{"formula": "(NH4)2CrF5·6H2O", "sg": "P-3c1, trigonal", "xc": "r2SCAN+U+rVV10", "in-plane (ab) electron effective mass [m0]": 35, "electron mass parallel to the c-axis [m0]": 30}
{"formula": "AgCuSn2Te4", "sg": "Fmm2, orthorhombic", "xc": "r2SCAN+rVV10", "plasma frequency ω_p [eV]": 2.75, "rms band velocity at the Fermi level [×10⁵ m/s]": 6.65, "ρ_0 × λ [×10⁻¹⁶ Ω m²]": 49.8, "ħω_p,min [eV]": 1.29, "ħω_p (max) [eV]": 4.38, "product of resistivity and electron mean free path along the most favourable axis [×10⁻¹⁶ Ω m²]": 23.2}
{"formula": "Y2Co2Cu", "sg": "Immm", "xc": "DFT (r2SCAN)", "relative change in magnetic moment per unit volumetric strain, (dM/M)/(dV/V)": 1.44, "bulk modulus [GPa]": 90.6}
{"formula": "CaRu2Ga2B", "sg": "P4/mmm, tetragonal", "xc": "DFT (r2SCAN)", "EFG V_zz (Ca) [×10²¹ V/m²]": -2.63, "quadrupole asymmetry parameter for calcium": 0.00, "magnitude of e²qQ/h at the Ca site [MHz]": 2.60, "maximum calcium nuclear quadrupole resonance (NQR) frequency [MHz]": 0.556, "EFG V_zz (Ru) [×10²¹ V/m²]": 8.01, "quadrupole asymmetry parameter for ruthenium": 0.86}
{"formula": "C6H4Br2O", "sg": "P21/c", "xc": "hybrid DFT (HSE06)", "calculated band gap [eV]": 4.62}
{"formula": "U2CoC2H", "sg": "Immm, orthorhombic", "xc": "DFT (r2SCAN)", "E_form [eV/atom]": -0.29}
{"formula": "Ca3Au4Ga4", "sg": "Immm, orthorhombic", "xc": "DFT (r2SCAN)", "hyperbolic spectral bandwidth Δ(ħω) [eV]": 0.00, "interband ε_2 averaged over 800–2500 nm": 41}
{"formula": "GdRh4Cd", "sg": "F-43m, cubic", "xc": "DFT (r2SCAN)", "small-sphere absorption in water over the 400–700 nm range [μm²/μm³]": 16, "small-sphere absorption in water over the 700–1350 nm range [μm²/μm³]": 3.5}
{"formula": "BaSm2ZnO5", "sg": "Pnma", "xc": "DFT (r2SCAN)", "average Bader volume of Ba [Å³]": 23.5, "average Bader volume of Sm [Å³]": 14.8, "average Bader volume of Zn [Å³]": 9.6, "average Bader volume of O [Å³]": 13.7}
{"formula": "SrAg6P2", "sg": "P4/mmm, tetragonal", "xc": "DFT (r2SCAN)", "wavelength of the dip in R(λ) [nm]": 650, "reflectivity at the dip wavelength [%]": 39}
{"formula": "Y3MgSc3S8", "sg": "R-3m, rhombohedral", "xc": "DFT (r2SCAN)", "n(Y 4d) per atom summed over filled states": 2.1, "n(Sc 3d) per atom summed over filled states": 1.8, "n(S 3p) per atom summed over filled states": 4.8, "centre of gravity of the occupied S 3p states with respect to the Fermi energy [eV]": -4.93}
{"formula": "C4H10N4O2", "sg": "C2/c, monoclinic", "xc": "r2SCAN+rVV10", "convex hull distance ΔE_hull [meV atom⁻¹]": 402, "cohesive energy [eV/atom]": 4.06, "ρ_calc [g/cm³]": 1.47}
{"formula": "FeNi15Al4", "sg": "P4/mmm, tetragonal", "xc": "DFT (r2SCAN)", "magnetic moment [μB/atom]": 0.45}
{"formula": "SrAl2TeO6", "sg": "C2/c", "xc": "hybrid DFT (HSE06)", "calculated minimum direct energy gap [eV]": 4.76, "calculated E_gap with SO coupling [eV]": 4.68, "calculated SOC-corrected minimum direct gap [eV]": 4.73}
{"formula": "Zr4InC2Se", "sg": "P-6m2, hexagonal", "xc": "DFT (r2SCAN)", "EFG V_zz (Se) [×10²¹ V/m²]": 8.27, "quadrupole asymmetry parameter for selenium": 0.00}
{"formula": "AcCrAsO6", "sg": "C2, monoclinic", "xc": "r2SCAN+U", "valence-band separation E_v1 − E_v2 within the VBM spin channel [eV]": 0.05}
{"formula": "Rb2CdGeTe4", "sg": "I-42m, tetragonal", "xc": "r2SCAN+rVV10", "average Bader volume of Rb [Å³]": 27.2, "average Bader volume of Cd [Å³]": 23.5, "average Bader volume of Ge [Å³]": 19.9, "average Bader volume of Te [Å³]": 45.2}
{"formula": "Sr5Ge2As", "sg": "I4/mcm", "xc": "DFT (r2SCAN)", "EFG V_zz (Ge) [×10²¹ V/m²]": 13.3, "quadrupole asymmetry parameter for germanium": 0.26, "magnitude of e²qQ/h at the Ge site [MHz]": 62.8, "maximum germanium nuclear quadrupole resonance (NQR) frequency [MHz]": 10.4, "EFG V_zz (As) [×10²¹ V/m²]": 2.89, "quadrupole asymmetry parameter for arsenic": 0.00}
{"formula": "CaMn6Ge6", "sg": "P6/mmm, hexagonal", "xc": "DFT (r2SCAN)", "interband contribution to ε_2 at 0.5 eV": 58, "interband contribution to ε_2 at 0.75 eV": 32, "interband contribution to ε_2 at 1 eV": 21, "interband contribution to ε_2 at 1.25 eV": 19, "interband contribution to ε_2 at 1.5 eV": 20, "interband contribution to ε_2 at 2 eV": 23}
{"formula": "PdSO4", "sg": "Cc, monoclinic", "xc": "r2SCAN+rVV10", "hole density-of-states effective mass [m0]": 26, "effective density of states at the valence band edge at 300 K [cm^-3]": 3.3e+21, "energy separation between the two highest valence bands [eV]": 0.00}
{"formula": "ScZn2", "sg": "Imma", "xc": "DFT (r2SCAN)", "average Bader volume of Sc [Å³]": 12.0, "average Bader volume of Zn [Å³]": 19.7}
{"formula": "HgInGaSe4", "sg": "I-4, tetragonal", "xc": "r2SCAN+rVV10", "E_form [eV/atom]": -0.59}
{"formula": "Ca4Rh7As6", "sg": "Im-3m, cubic", "xc": "DFT (r2SCAN)", "shear modulus G [GPa]": 69.1, "E-modulus [GPa]": 174, "Poisson coefficient": 0.26, "ρ_calc [g/cm³]": 7.61, "bulk modulus [GPa]": 122, "universal anisotropy factor A_U": 0.19}
{"formula": "ScOBr", "sg": "Pmmn, orthorhombic", "xc": "r2SCAN+rVV10", "magnitude of e²qQ/h at the O site [MHz]": 0.157, "maximum oxygen nuclear quadrupole resonance (NQR) frequency [MHz]": 0.042, "EFG V_zz (Br) [×10²¹ V/m²]": -7.45, "quadrupole asymmetry parameter for bromine": 0.06, "magnitude of e²qQ/h at the Br site [MHz]": 55.6, "maximum bromine nuclear quadrupole resonance (NQR) frequency [MHz]": 27.8}